LaMg6Zn4 (P-6m2), (0001) surface; r2SCAN meta-GGA; surface energy 0.99 J m-2
RuSi26C27 (F-43m), (110) surface; r2SCAN meta-GGA; surface energy 3.10 J m-2
MgCd2Te3 (#9), (13-3)-oriented surface; r2SCAN+rVV10; surface energy 0.41 J m-2
KAg2SbS4 (#121), (301)-oriented surface; r2SCAN meta-GGA; surface energy 0.25 J m-2